- TaSi3C2Ge2 (space group Cm, #8), Si-site Sb (SbSi) (site 1 of 3), 1/9 substitution: MACE-MPA-0 (machine-learned potential) substitution energy E_sub 1.91 eV